formula; space group; system; method; result
WTi3C4; No. 194; vacancy: C1; r²SCAN, with the LDA for the positron, unrelaxed; positron lifetime with C1 missing 127 ps
CrO3; No. 40; gap: HSE06; the Bethe-Salpeter equation (on r²SCAN's bands); "binding energy of the lowest singlet exciton by the Bethe-Salpeter equation 1.667 eV; height of the first bright exciton above the lowest singlet 0.000 meV; separation of the lowest singlet from the first that isn't dark 0.000 meV; total oscillator strength of the first bright exciton 0.18 per nm³; best-polarised oscillator strength of the first bright exciton 0.5 per nm³; height of the lowest singlet exciton above the lowest triplet 533.7 meV"
MnO; P42/mnm; (100) surface, on: cation; r2SCAN; "adsorption energy of CO on a metal or metalloid ion -0.50 eV; adsorption energy of H2O on a metal or metalloid ion -0.92 eV; adsorption energy of CO on a metal or metalloid ion less that of H2O 0.42 eV"
ScYC; No. 146; -; r2SCAN; "density 3.93 g/cm³; energy above competing phases 95 meV/atom; cohesive energy 5.66 eV/atom; states at Fermi level 0.54 per eV per atom"